formula  space group  system  functional  remark  result  measured
Cd1 Pb3 S1 Te3  R3m, rhombohedral  -  GGA-PBEsol  doubtful  mean electronic relative permittivity 24.52; long-wavelength refractive index (mean over directions) 4.952  -
Cu1 In3 Pd4  P4/mmm, tetragonal  cell parameters taken from Pd4CuAl3  WC  -  computed band gap 0.00 eV  -
S1 Si1 Te1  I2_12_12_1, orthorhombic  -  r2SCAN meta-GGA  -  longitudinal speed of sound in a polycrystal 3.543 km/s; transverse speed of sound in a polycrystal 2.148 km/s; elastic Debye temperature 230.9 K  -
Au1 Sn1  Pm-3m, cubic  -  r2SCAN meta-GGA  -  formation energy 0.08 eV per atom  Au1 Sn1 (hexagonal, P63/mmc): formation enthalpy -30.5 kJ/mol (298 K)
Ga1 In1 Se2  P3m1, trigonal  -  BEEF-vdW  -  volume 30.2 Å³ per atom  -
4H-Au  P63/mmc  started as P63/mmc  GAM  doubtful  mean Fermi velocity 13.63 10⁵ m/s; energy relative to the fcc structure 2.59 meV/atom  -
Cu8 Ni1  I4/mmm, tetragonal  -  r2SCAN+rVV10  -  computed band gap 0.00 eV  -
tetragonal tungsten monoboride  -  -  OFR2  -  density of states within about 0.2 eV of the Fermi level 0.295 states/eV per atom  -